Computed values

SiH2I2* dissociation to SiH2I* + I* on the (110) face of Si-terminated Mo3Si carrying 3.7 N(CH3)2 per nm², slab area 1.35 × 10⁻¹⁴ cm² per cell by RPBE//rev-vdW-DF2 (remark: not checked against measurements; the layer rearranges into a higher form than its reference, and a lower one may exist; the search may have missed a lower arrangement of the layer) => reaction energy (each species adsorbed separately) -0.81 eV